First-principles data

compound	symmetry	system	method	remark	isotropic ⁶⁹Ga hyperfine coupling a [MHz]	axial ⁶⁹Ga hyperfine coupling b (A∥ = a + 2b) [MHz]
β-gallia	C2/m, No. 12	N-H pair (N(O)–H(i)), charge +1, spin 1/2, on the O site with 3 Ga at a mean 1.87 Å, about C1 symmetry, nucleus: Ga with 5 O at 1.95 to 2.11 Å and 1 N at 1.96 Å, 1.96 Å from the atom with the most spin	DD-PBE0 on HSE06 geometries	this charge is never the stable one; the isotropic part lacks core polarization	-107	1.97
indium gallium zinc oxide	P2/m, No. 10	In vacancy (VIn), Ga and Zn ordered in rows, charge -1, spin 1, on the In site with 6 O at a mean 2.19 Å, about C2h symmetry, nucleus: Ga with 5 O at 1.87 to 2.17 Å, 3.7 Å from the atom with the most spin, mean of 4 alike	HSE06 hybrid DFT	this charge is never the stable one; the isotropic part lacks core polarization	-1.46	0.20
wurtzite GaN	P63mc	As on N's site next to a vacancy of N, charge 0, spin 1/2, about Cs symmetry, nucleus: Ga with 4 N at 1.94 to 1.96 Å, 5.56 Å from the atom with the most spin, mean of 2 alike	PBEsol on HSE06 geometries	the isotropic part lacks core polarization	44.2	1.69
zinc blende gallium(III) arsenide	F-43m, No. 216	N-vacancy pair (NAs–VGa), charge -1, spin 1, about Cs symmetry, nucleus: Ga with 4 As at 2.44 to 2.47 Å, 2.44 Å from the atom with the most spin, mean of 2 alike	r²SCAN on HSE06 geometries	the isotropic part lacks core polarization; in a test radical the isotropic part was over 25% off the all-electron value	-18.7	1.77
diamond cubic elemental silicon	-	Al-Ga pair (AlSi–GaSi), charge -1, spin 1/2, about C3v symmetry, nucleus: Ga with 3 Si at 2.37 Å and 1 Al at 2.60 Å, part of the defect and with the most spin	HSE06 hybrid DFT	the isotropic part lacks core polarization	14.2	87.7
cubic gallium(III) phosphide	-	Ga vacancy (VGa), charge -2, spin 1/2, about C3v symmetry, nucleus: Ga with 4 P at 2.36 to 2.39 Å, 2.36 Å from the atom with the most spin, mean of 3 alike	HSE06 hybrid DFT	the isotropic part lacks core polarization	-42.2	2.72